hexagonal Li3Zn2Sn4 [P6_3/mmc]
functional: r²SCAN
mean linear thermal expansion at 300 K in the full quasi-harmonic approximation by r2SCAN: 20.4 10⁻⁶/K
share of the positive part of the expansion at 300 K that modes with a negative Grüneisen parameter cancel, by r2SCAN: 0.00 %
product of Young's modulus and the square of r2SCAN's mean linear expansion at 300 K: 25.8 J/(m³ K²)

tetragonal yttrium dicarbide [I4/mmm]
functional: r²SCAN
mean linear thermal expansion at 300 K in the full quasi-harmonic approximation by r2SCAN: 10.7 10⁻⁶/K
share of the positive part of the expansion at 300 K that modes with a negative Grüneisen parameter cancel, by r2SCAN: 0.00 %
thermal pressure coefficient from 300 to 1000 K by r2SCAN: 3.77 MPa/K
expt.: linear thermal expansion coefficient = 7 10⁻⁶/K (293 to 1273 K)

hexagonal CoZn3 [P6_3/mmc]
functional: r²SCAN
mean linear thermal expansion at 300 K in the full quasi-harmonic approximation by r2SCAN: 19.8 10⁻⁶/K
share of the positive part of the expansion at 300 K that modes with a negative Grüneisen parameter cancel, by r2SCAN: 0.00 %
mismatch between 21 × 10⁻⁶/K and the mean linear thermal expansion at 300 K by r2SCAN: 3.2 10⁻⁶/K

rhombohedral Si6BAs [R3m]
functional: r²SCAN
mean linear thermal expansion at 300 K in the full quasi-harmonic approximation by r2SCAN: 3.8 10⁻⁶/K
share of the positive part of the expansion at 300 K that modes with a negative Grüneisen parameter cancel, by r2SCAN: 9 %